r²SCAN + SOC predicts that MgIn2F8 (C2/m) has a spin-orbit-induced spin splitting in the valence band of 0.00 meV, a valence-band linear Rashba/Dresselhaus spin-splitting coefficient of 0.00 eV Å, a conduction band spin-splitting energy of 0.00 meV and a spin-splitting parameter α of the conduction band of 0.00 eV Å.

r2SCAN meta-GGA predicts that PtRhNi₂ (I4̄m2) has a bulk resistivity times mean free path along the axis where the product is largest of 12.0 ×10⁻¹⁶ Ω m² and a spin polarisation of the current of -9 %.